Simulation summary

perovskite CaTiO3 with 1 Zn for Ti and 2 La for Ca in 8 formula units (lowest arrangement found, stress-free, space group P1, pseudocubic axes a ≤ b ≤ c) was studied in LDA (remark: not checked against measurements; the perovskite cell's tilts and polarity may come from its cation order), where its average cation–anion–cation bond angle between linked octahedra equals 153.7 deg and its maximum deviation from 90° of the angles between lattice vectors equals 1.0 deg.

B diffusing outward at the Rh(110) surface (1.6 B atoms/nm², from the lowest-energy site at a depth of 2.15–4.3 Å to the lowest-energy site within 2.15 Å below the surface) was studied in RPBE on rescaled rev-vdW-DF2 geometries (remark: not checked against measurements), where its overall barrier height excluding zero-point energy equals 1.76 eV.

Within r²SCAN on HSE06 geometries, Ti on Al's site next to interstitial H in wurtzite AlN (space group P63mc) (charge -2, spin 1, about Cs symmetry, nucleus: Ti with 1 H at 1.76 Å and 4 N at 2.11 to 2.19 Å, part of the defect and with the most spin) (remark: transition-metal guests' couplings missed their lab check; much of the isotropic part may be the PAW potential's error; the orbital term is left out, and may be large; in a test radical the isotropic part was over 25% off the all-electron value) is found to have an isotropic part of the ⁴⁷Ti hyperfine tensor of 12.9 MHz.

An In atom (bonded to 6 O; 3.47 Å from the defect) at an O vacancy holding one H (charge -1; as H on metal; the missing O was bonded to 1 In and 3 Zn; nearest metals Zn at 1.7 Å, Zn at 1.9 Å, In at 2.1 Å, Zn at 2.6 Å and Zn at 2.9 Å) in indium zinc oxide (amorphous, 1 In per 5 Zn) was studied in r2SCAN (remark: not checked against measurements; a learned potential made the glass; it may ionize in a larger cell; metals trap two of the electrons, and in HSE06 such forms are almost never as stable as charge +1; without the cell's charged background, about 0.2 eV higher per unit of positive charge; with the core hole its sign may differ), where its initial-state chemical shift of the In 1s binding energy from its mean in the defect-free film equals -0.06 eV and its initial-state contribution to the In 1s binding energy shift, referenced to the same atom with no defect present equals -0.13 eV.